First-principles data

According to BEEF-vdW, B8 aluminium arsenide (under uniaxial strain of +2% in the [0001] direction) has a softest optical mode frequency at q = 0 (negative if unstable) of 141.2 1/cm.

At the DFT-PBEsol level, RhTiZr2 (space group No. 123) shows a softest optical mode frequency at q = 0 (negative if unstable) of 109.2 1/cm.

At the rVV10 level, Sc2CH2 (space group No. 164) (using the Sc2CF2 cell parameters) shows a softest optical mode frequency at q = 0 (negative if unstable) of 184.7 1/cm.

In experiments on unstrained HfO2 (monoclinic, P21/c), the thermal conductivity is 1.67 W/(m K) (311 K). At the DFT-r2SCAN level, m-hafnium dioxide (under uniaxial strain of -3.6% in the [100] direction) shows a softest optical mode frequency at q = 0 (negative if unstable) of 133.7 1/cm, a κl,avg (300 K) of 14.05 W m⁻¹ K⁻¹ and an average lattice thermal conductivity of the isotopically pure crystal at 300 K of 14.10 W m⁻¹ K⁻¹.

At the DFT-PBEsol level, B8 magnesium telluride (under biaxial strain of +3% in the (11-20) plane, other dimensions fixed) shows a softest optical mode frequency at q = 0 (negative if unstable) of 82.26 1/cm, a relative permittivity εr (electronic contribution, averaged over directions) of 9.142 and a long-wavelength index of refraction (isotropic average) of 3.024.

According to r²SCAN+D3(BJ), Mo2WS4Te2 (space group No. 8) (under uniaxial strain of -1% in the [010] direction) has a softest optical mode frequency at q = 0 (negative if unstable) of 90.74 1/cm.

At the DFT-PBEsol level, TlScF6 (space group R-3) shows a softest optical mode frequency at q = 0 (negative if unstable) of 77.47 1/cm.

At the r²SCAN+rVV10 level, Pt2ZrS2Te4 (space group No. 156) (biaxially strained by +0.75% in the (0001) plane) shows a softest optical mode frequency at q = 0 (negative if unstable) of 24.78 1/cm.

According to rev-vdW-DF2, aluminium thiophosphate (space group No. 82) has a softest optical mode frequency at q = 0 (negative if unstable) of 110.0 1/cm, a κl,avg (300 K) of 7.353 W m⁻¹ K⁻¹, a basal-plane (⊥ c) lattice thermal conductivity at T = 300 K of 6.624 W m⁻¹ K⁻¹, a lattice thermal conductivity in the c direction at 300 K of 8.811 W m⁻¹ K⁻¹ and an average lattice thermal conductivity of the isotopically pure crystal at 300 K of 7.412 W m⁻¹ K⁻¹.

According to rVV10, tritin tetraoxide (space group No. 14) has a softest optical mode frequency at q = 0 (negative if unstable) of 70.46 1/cm.

According to DFT-r2SCAN, B19 PdTi (space group No. 51) (biaxially strained by -1.2% in the (100) plane) has a softest optical mode frequency at q = 0 (negative if unstable) of 78.49 1/cm.

At the DFT-PBEsol level, HgMnMg2Te4 (space group No. 156) (using the Mg2CdHgTe4 cell parameters) shows a softest optical mode frequency at q = 0 (negative if unstable) of 22.15 1/cm.